DFT results

We ran DFT-r2SCAN on CaNbB4 in P6/mmm and found that its total magnetic moment per atom is 0.00 μ_B/atom.
Experiment gives Hf2Ni (I4/mcm) a superconducting temperature of 0.87 K (C16). When Hf2Ni in I4/mcm is calculated with isotropic Eliashberg theory in PBEsol, the isotropic Migdal–Eliashberg critical temperature is 1.6 K.
When Na₂TiSe₃ in C2/m, No. 12 is calculated with r2SCAN+rVV10, the total magnetic moment per atom is 0.00 μ_B/atom.
When GaTeCl in Pnnm, No. 58 is calculated with an independent-particle absorption spectrum (r2SCAN+D4, shifted to HSE06's gap), the high-frequency dielectric constant ε_∞ in the independent-particle approximation is 5.77, the static birefringence Δn (IPA) is 0.268, the zero-frequency IPA refractive index n(0) is 2.40, the Abbe number is 10.1 and the theoretical absorption onset offset E_onset − E_g is 0.13 eV.
We ran r2SCAN+rVV10 on Ga₂SiF₆ in Fm3̄m, No. 225 and found that its volume per atom is 14.2 Å³/atom.
We ran DFT-r2SCAN on calcium metaborate(I) and found that its high-frequency dielectric constant is 2.73, its lowest optical phonon frequency at Γ is 74 cm⁻¹ and its highest phonon frequency at Γ with the non-analytical term correction is 1604 cm⁻¹.
We ran r2SCAN+rVV10 on ZnGeSbP in Cc and found that its energy relative to the most stable decomposition products is 37 meV atom⁻¹.
When RbReO₂Cl₄ in P1, No. 1 is calculated with the Bethe-Salpeter equation (on r2SCAN's bands), the BSE-calculated electron–hole binding energy of the lowest-lying spin-singlet exciton is 1.580 eV and the singlet–triplet energy gap ΔE_ST is 94.1 meV.
We ran DFT-r2SCAN on NaPd₃HgS₂ in R3̄m, No. 166 and found that its ρ is 6.95 g/cm³, its energy relative to the most stable decomposition products is 55 meV atom⁻¹, its E_coh is 3.33 eV per atom and its DOS at the Fermi level is 0.30 per eV per atom.
We ran DFT-PBEsol on KSr2Cu in P-3m1 and found that its resistivity ρ at 300 K is 15.2 uOhm cm.
We ran DFT-HSE06 on phosphorus(III) oxide in Fdd2, No. 43 and found that its high-frequency dielectric constant is 2.53, its lowest optical phonon frequency at Γ is 54 cm⁻¹ and its highest phonon frequency at Γ with the non-analytical term correction is 1029 cm⁻¹.
We ran a learned potential, Reuss's bound at 300 K, on a structure that the potential relaxed and DFT didn't on SrCaSn in Pnma and found that its Reuss-averaged bulk modulus B_R at 300 K (ML potential) is 31.4 GPa.